* KNa2Sb (space group No. 225), (331) face: r2SCAN surface energy γ 0.37 J/m^2
* C2Nb4Si (space group No. 63), (001) face: r2SCAN surface energy γ 2.47 J/m^2
* BCr2 (space group No. 140), (332) face, no spin: r2SCAN surface energy γ 3.84 J/m^2
* Fe2VGa (space group Fm-3m), (311) surface: r2SCAN surface energy γ 2.53 J/m^2
* ordered K0.75Li0.25Ge0.5Si0.5 (space group No. 62), (010) face: r2SCAN surface energy γ 0.35 J/m^2
* CoMn3Si4 (space group No. 146), (3-1-21) face: r2SCAN surface energy γ 1.81 J/m^2
* NaAuF2 (space group R-3m), (11-20) surface: r2SCAN surface energy γ 0.35 J/m^2
* Cu3Li7Na4SnTe9 (space group No. 20), (111) face: r2SCAN (remark: may be polar) surface energy γ 0.31 J/m^2